| formula | system | theory | remark | result |
|---|---|---|---|---|
| Pca2₁ HfO2 with 6.25% La on cation sites, compensated by vacancies on 1.56% of O sites | (001) thin film under -3% epitaxial strain, equal biaxial, one Hf30La2O63 SQS supercell, single-domain, Cartesian 1 along the longest lattice vector of the polar cell, 3 along +P with fluorite as the zero of polarization | r²SCAN+rVV10 | not checked against measurements; functionals disagree widely | piezoelectric strain coefficient d33,f of a clamped thin film, normal to the film plane -0.72 pm/V |
| w-AlN:In with In at 8.33% of cation sites | (0001)-oriented film at +3% biaxial strain, single Al44In4N48 special quasirandom structure, monodomain | r²SCAN+rVV10 | this method missed its lab check | piezoelectric strain coefficient d33,f of a clamped thin film, normal to the film plane 7.10 pm/V |
| wurtzite Al0.67Sc0.33N with La on 16.7% of the cation sites | (0001) film at -1% biaxial strain, one quasi-random Al24Sc16La8N48 cell, single domain | DFT-r2SCAN | the same calculation in r2SCAN+rVV10 missed its lab check | piezoelectric strain coefficient d33,f of a clamped thin film, normal to the film plane 8.57 pm/V |
| Pca2₁ Hf0.5Zr0.5O2 with 3.12% Ba on cation sites, compensated by vacancies on 1.56% of O sites | (111) thin film under 0% epitaxial strain, equal biaxial, one Zr16Hf15BaO63 SQS supercell, single-domain, Cartesian 1 along the longest lattice vector of the polar cell, 3 along +P with fluorite as the zero of polarization | r²SCAN+rVV10 | not checked against measurements | piezoelectric strain coefficient d33,f of a clamped thin film, normal to the film plane -2.66 pm/V |
| noncentrosymmetric orthorhombic Pca2₁ polymorph of Hf0.5Zr0.5O2 | (101) thin film under -3% epitaxial strain, equal biaxial, one Hf16Zr16O64 SQS supercell, single-domain, Cartesian 1 along the longest lattice vector of the polar cell, 3 along +P with fluorite as the zero of polarization | DFT-r2SCAN | not checked against measurements | piezoelectric strain coefficient d33,f of a clamped thin film, normal to the film plane -8.29 pm/V |
| Pca2₁ ZrO2 with 3.12% Mg on cation sites, compensated by vacancies on 1.56% of O sites | (001) thin film under -3% epitaxial strain, equal biaxial, one Zr31MgO63 SQS supercell, single-domain, Cartesian 1 along the longest lattice vector of the polar cell, 3 along +P with fluorite as the zero of polarization | DFT-r2SCAN | not checked against measurements; functionals disagree widely | piezoelectric strain coefficient d33,f of a clamped thin film, normal to the film plane -0.11 pm/V |
| w-AlN:La with La at 33.3% of cation sites | (0001)-oriented film at -3% biaxial strain, single Al32La16N48 special quasirandom structure, monodomain | r²SCAN+rVV10 | this method missed its lab check; functionals disagree widely | piezoelectric strain coefficient d33,f of a clamped thin film, normal to the film plane 1.41 pm/V |
| Pca2₁ HfO2 with 6.25% Gd on cation sites, compensated by vacancies on 1.56% of O sites | (111) thin film under +2% epitaxial strain, equal biaxial, one Hf30Gd2O63 SQS supercell, single-domain, Cartesian 1 along the longest lattice vector of the polar cell, 3 along +P with fluorite as the zero of polarization | DFT-r2SCAN | not checked against measurements | piezoelectric strain coefficient d33,f of a clamped thin film, normal to the film plane -0.74 pm/V |
| Pca21-phase Hf0.5Zr0.5O2 doped with 6.25% Al and 6.25% Gd (cation-site basis) and containing 3.12% compensating O vacancies (O-site basis) | zero stress, single Hf14Zr14Al2Gd2O62 SQS, single domain, axis 1 ∥ long axis, axis 3 ∥ P (fluorite reference) | r²SCAN+rVV10 | not checked against measurements; functionals disagree widely | effective piezoelectric coefficient d33,f of a clamped film along c -7.08 pm/V |
| wurtzite GaN with La on 8.33% of the cation sites | (0001) film at +1% biaxial strain, one quasi-random Ga44La4N48 cell, single domain | r²SCAN+rVV10 | this method missed its lab check | piezoelectric strain coefficient d33,f of a clamped thin film, normal to the film plane 3.22 pm/V |
| Pca2₁ ZrO2 with 12.5% Gd on cation sites, compensated by vacancies on 3.12% of O sites | (111) thin film under +2% epitaxial strain, equal biaxial, one Zr28Gd4O62 SQS supercell, single-domain, Cartesian 1 along the longest lattice vector of the polar cell, 3 along +P with fluorite as the zero of polarization | DFT-PBEsol | not checked against measurements; the polar phase is strongly distorted; a more distorted form of the stress-free polar phase is lower; functionals disagree widely | piezoelectric strain coefficient d33,f of a clamped thin film, normal to the film plane 6.29 pm/V |
| Pca2₁ Hf0.5Zr0.5O2 with 6.25% Er on cation sites, compensated by vacancies on 1.56% of O sites | (111) thin film under +2% epitaxial strain, equal biaxial, one Hf15Zr15Er2O63 SQS supercell, single-domain, Cartesian 1 along the longest lattice vector of the polar cell, 3 along +P with fluorite as the zero of polarization | DFT-r2SCAN | not checked against measurements | piezoelectric strain coefficient d33,f of a clamped thin film, normal to the film plane 0.18 pm/V |
| Pca2₁ ZrO2 with 3.12% Be on cation sites, compensated by vacancies on 1.56% of O sites | (111) thin film under -2% epitaxial strain, equal biaxial, one Zr31BeO63 SQS supercell, single-domain, Cartesian 1 along the longest lattice vector of the polar cell, 3 along +P with fluorite as the zero of polarization | r²SCAN+rVV10 | not checked against measurements | piezoelectric strain coefficient d33,f of a clamped thin film, normal to the film plane -3.54 pm/V |
| Pca2₁ ZrO2 with 6.25% Y on cation sites, compensated by vacancies on 1.56% of O sites | (001) thin film under +1% epitaxial strain, equal biaxial, one Zr30Y2O63 SQS supercell, single-domain, Cartesian 1 along the longest lattice vector of the polar cell, 3 along +P with fluorite as the zero of polarization | DFT-r2SCAN | not checked against measurements | piezoelectric strain coefficient d33,f of a clamped thin film, normal to the film plane -4.55 pm/V |
| wurtzite AlN with Ca on 8.33% of the cation sites and Hf on 8.33% of the cation sites | (0001) film at -1% biaxial strain, one quasi-random Al40Ca4Hf4N48 cell, single domain | DFT-r2SCAN | the same calculation in r2SCAN+rVV10 missed its lab check | piezoelectric strain coefficient d33,f of a clamped thin film, normal to the film plane 4.59 pm/V |
| Zn/Hf co-substituted wurtzite GaN with cation-site fractions of 8.33% Zn and 8.33% Hf | (0001)-oriented film at -2% biaxial strain, single Ga40Zn4Hf4N48 special quasirandom structure, monodomain | r²SCAN+rVV10 | this method missed its lab check | piezoelectric strain coefficient d33,f of a clamped thin film, normal to the film plane 2.11 pm/V |